Simulation summary

According to r²SCAN, Hf3Li2N4 (Immm, no. 71) has a mean atomic volume of 12.1 Å³ per atom.
According to GGA-PBEsol, H2Mo6O3S5Sr2 (P2_1/m, no. 11) has a G of 15 GPa and a Young's modulus of 39 GPa.
According to HSE, Al2GaInSb4 (I-42m, no. 121) has a computed bandgap of 1.20 eV.
According to r²SCAN, AsHf2SbSi2 (Pmma, no. 51) has an E_form of -0.60 eV per atom.
According to r²SCAN, Sr2CoO4 (I4/mmm) has a B0 of 130 GPa.
At the r2SCAN+rVV10 level, Cd2HgSe2Te (Cc, no. 9) shows a net spin moment of 0.00 μ_B/atom.
At the r²SCAN level, Ac3N11Si6 (P4bm, no. 100) shows a mass per unit volume of 6.37 g/cm3, an energy above the lowest-energy combination of other phases of -7 meV per atom and a cohesive energy per atom of 6.05 eV per atom.
According to GGA-PBEsol, PdTl2 (I4/mcm, no. 140) has an E_form of -0.17 eV per atom.
According to the study of a defect in DD-RSH-CAM (with r2SCAN+rVV10's lattice and size correction), a substitutional tellurium impurity at the iodine site (Te_I) in Ga2I6Th (P2_1/c, no. 14) has a depth of the defect donor level below the conduction band edge (DD-RSH-CAM functional) of 2.16 eV, a DD-RSH-CAM acceptor transition level of the defect relative to the valence band maximum of 1.29 eV and a DD-RSH-CAM depth of the defect's deepest level from the nearer band edge of 1.29 eV.
According to r2SCAN+rVV10, ClIn (I-42m, no. 121) has a net spin moment of 0.00 μ_B/atom.
According to r2SCAN+rVV10, CdI6In2Mg (P2_1/m, no. 11) has a G of 10 GPa and a Young's modulus of 25 GPa.
At the HSE level, Mg2MnN2 (Ibca, no. 73) shows a computed bandgap of 2.05 eV.